When the neutral point defect W_As (8-fold site) in monoclinic WAs2 (C2/m) (36-atom cell, As-rich growth conditions) is calculated with hybrid DFT (HSE06) (remark: doubtful: it includes the strain energy of another functional's geometry), the ΔE_f is 2.89 eV. We ran DFT (r2SCAN) on a neutral Cu interstitial in Sr2ScO3Cl (P4/nmm) (28-atom cell, from the pure elements) and found that its ΔE_f is 4.32 eV. We ran hybrid DFT (HSE06) on the neutral point defect Mo_Nb (site 2 of 2) in trigonal ZrNb2MoS8 (P3m1) (supercell size: 36 atoms, reference: pure elements) (remark: doubtful: it includes the strain energy of another functional's geometry) and found that its ΔE_f is 1.13 eV. We ran DFT (PBEsol) on the neutral point defect Va_Ag (site 3 of 7) in orthorhombic ordered Ag7Sn0.5Ge0.5 (Amm2) (supercell size: 32 atoms, reference: pure elements) and found that its ΔE_f is 0.83 eV. We ran DFT (PBEsol) on a neutral La interstitial in La2BiTe (I41/amd) (32-atom cell, from the pure elements) and found that its ΔE_f is 3.74 eV. We ran DFT (LDA) on the neutral point defect Hf_Mg in cubic MgHfNi4 (F-43m) (supercell size: 24 atoms, reference: pure elements) (remark: doubtful: it includes the strain energy of another functional's geometry) and found that its ΔE_f is -0.51 eV. When a neutral vanadium-on-Ta antisite defect (site 2 of 2) in hexagonal Ta3VN4 (P-6m2) (supercell size: 32 atoms, reference: pure elements) is calculated with PET-OMat-S (machine-learned potential), the ΔE_f is -0.01 eV. When the neutral point defect Va_Sn (10-fold site) in tetragonal MgYSn2 (I-42m) (supercell size: 32 atoms, reference: pure elements) is calculated with DFT (r2SCAN), the ΔE_f is 2.25 eV. We ran DFT (r2SCAN) on the neutral point defect Ba_i in tetragonal Ba8Bi5Se (I-4) (supercell size: 28 atoms, reference: pure elements) and found that its ΔE_f is -0.30 eV. When a neutral Pd vacancy in Hf2PdNi9 (P4/mmm) (48-atom cell, from the pure elements) is calculated with r2SCAN+rVV10 (remark: doubtful: it includes the strain energy of another functional's geometry), the ΔE_f is 1.62 eV. We ran hybrid DFT (HSE06) on the neutral point defect Al_Ag (next to 8 Ag and 4 Al) in monoclinic AgAl (C2/m) (24-atom cell, Ag-rich growth conditions) (remark: doubtful: it includes the strain energy of another functional's geometry) and found that its ΔE_f is 0.46 eV. We ran DFT (r2SCAN) on a neutral F interstitial in MnO2 (Fd-3m) (24-atom cell, O-rich) (remark: not the ground state) and found that its ΔE_f is 1.94 eV. We ran DFT (PBEsol) on a neutral Si vacancy (site 3 of 5) in Si5C (P2/m) (24-atom cell, Si-rich) and found that its ΔE_f is 1.05 eV. When the neutral point defect S_i in hexagonal ordered InSe0.5S0.5 (P63mc) (supercell size: 48 atoms, reference: pure elements) is calculated with HSE06+D3(BJ) (remark: doubtful: it includes the strain energy of another functional's geometry), the ΔE_f is 1.38 eV. We ran DFT (PBEsol) on the neutral point defect Va_Zn (next to 2 Pd and 10 Zn) in cubic PdZn7 (Fm-3m) (32-atom cell, Pd-rich growth conditions) (remark: doubtful) and found that its ΔE_f is 0.21 eV. When the neutral point defect Se_S in monoclinic Pb4SSe2Te (P2/m) (supercell size: 32 atoms, reference: pure elements) is calculated with DFT (r2SCAN), the ΔE_f is -0.10 eV.